Computed values

1. FeRu3Al4 in P4/mmm, on the lattice of FeNi3Al4: PBEsol+DMFT calculated VBM–CBM gap 0.00 eV
2. monoclinic Cd1 Cu2 Ge1 S1 Se3 in Cm: LDA (remark: doubtful: the gap is so narrow that the bands may be crossed or inverted) calculated VBM–CBM gap 0.02 eV
3. monoclinic Al1 As3 Ga2 In1 Sb1 in Cm, (100) biaxial strain, ε = +2%: HSE06 calculated VBM–CBM gap 0.68 eV
4. tetragonal Hf2 Ru3 Zr1 in P4/mmm: HSE12s calculated VBM–CBM gap 0.00 eV